BiSrSbO6 [P-31c], at 600 kelvin / r2SCAN / cubic anharmonic force as a percentage of the harmonic force at classical thermal displacements 20 / percent 4-phonon contribution to τ⁻¹ of heat-carrying phonons 9 / coherence contribution to lattice thermal conductivity in percent 9
Na2ZnGeO4 [Pc], at 600 K / r2SCAN / cubic anharmonic force as a percentage of the harmonic force at classical thermal displacements 27 / percent 4-phonon contribution to τ⁻¹ of heat-carrying phonons 16 / coherence contribution to lattice thermal conductivity in percent 18
HfPtBa2O6 [Fm-3m], at 300 kelvin / r2SCAN / cubic anharmonic force as a percentage of the harmonic force at classical thermal displacements 14 / percent 4-phonon contribution to τ⁻¹ of heat-carrying phonons 5 / coherence contribution to lattice thermal conductivity in percent 4
WMoS4 [P-3m1], at 300 K / r²SCAN+rVV10 / cubic anharmonic force as a percentage of the harmonic force at classical thermal displacements 12 / percent 4-phonon contribution to τ⁻¹ of heat-carrying phonons 4 / coherence contribution to lattice thermal conductivity in percent 0.00
MgZrSe3 [P21/m], at 300 K / r²SCAN+rVV10 / cubic anharmonic force as a percentage of the harmonic force at classical thermal displacements 19 / percent 4-phonon contribution to τ⁻¹ of heat-carrying phonons 8 / coherence contribution to lattice thermal conductivity in percent 7
AlZnGd3S7 [P6_3], at 300 kelvin / r2SCAN / cubic anharmonic force as a percentage of the harmonic force at classical thermal displacements 18 / percent 4-phonon contribution to τ⁻¹ of heat-carrying phonons 8 / coherence contribution to lattice thermal conductivity in percent 15
UNCl [P4/nmm], at 300 kelvin / r2SCAN / cubic anharmonic force as a percentage of the harmonic force at classical thermal displacements 12 / percent 4-phonon contribution to τ⁻¹ of heat-carrying phonons 7 / coherence contribution to lattice thermal conductivity in percent 2
graţianite (MnBi2S4), at 300 kelvin / r2SCAN / cubic anharmonic force as a percentage of the harmonic force at classical thermal displacements 20 / percent 4-phonon contribution to τ⁻¹ of heat-carrying phonons 11 / coherence contribution to lattice thermal conductivity in percent 21
ZnSmCsTe3 [Cmcm], at 300 kelvin / r²SCAN+rVV10 / cubic anharmonic force as a percentage of the harmonic force at classical thermal displacements 22 / percent 4-phonon contribution to τ⁻¹ of heat-carrying phonons 12 / coherence contribution to lattice thermal conductivity in percent 8
PtCuLa4Ba2O10 [Cmmm], at 300 kelvin / r2SCAN / cubic anharmonic force as a percentage of the harmonic force at classical thermal displacements 15 / percent 4-phonon contribution to τ⁻¹ of heat-carrying phonons 11 / coherence contribution to lattice thermal conductivity in percent 20
triclinic WO3, at 300 kelvin / r2SCAN / cubic anharmonic force as a percentage of the harmonic force at classical thermal displacements 13 / percent 4-phonon contribution to τ⁻¹ of heat-carrying phonons 7 / coherence contribution to lattice thermal conductivity in percent 12
ZnCdMg14O16 [Pmmm], at 300 kelvin / r2SCAN / cubic anharmonic force as a percentage of the harmonic force at classical thermal displacements 13 / percent 4-phonon contribution to τ⁻¹ of heat-carrying phonons 4
Pt8Ti [I4/mmm], at 600 kelvin / r2SCAN / cubic anharmonic force as a percentage of the harmonic force at classical thermal displacements 22 / percent 4-phonon contribution to τ⁻¹ of heat-carrying phonons 11
CaFeO2 [P-421m], at 300 K / r²SCAN+U / cubic anharmonic force as a percentage of the harmonic force at classical thermal displacements 18 / percent 4-phonon contribution to τ⁻¹ of heat-carrying phonons 5 / coherence contribution to lattice thermal conductivity in percent 5
Sr3Fe2Se6O18 [R-3c], at 600 kelvin / r²SCAN+U / cubic anharmonic force as a percentage of the harmonic force at classical thermal displacements 22 / percent 4-phonon contribution to τ⁻¹ of heat-carrying phonons 11 / coherence contribution to lattice thermal conductivity in percent 34
InAl2P3 [Cc], at 300 K / r2SCAN / cubic anharmonic force as a percentage of the harmonic force at classical thermal displacements 16 / percent 4-phonon contribution to τ⁻¹ of heat-carrying phonons 6 / coherence contribution to lattice thermal conductivity in percent 0.00